Computed values

According to HSE06, orthorhombic Ti3Fe2Ru4Si3 (Imm2, No. 44) (remark: doubtful: it includes the strain energy of another functional's geometry) has a mixing energy relative to TiFe2Si and TiRu2Si in the Fm-3m structure of 26.05 meV per atom.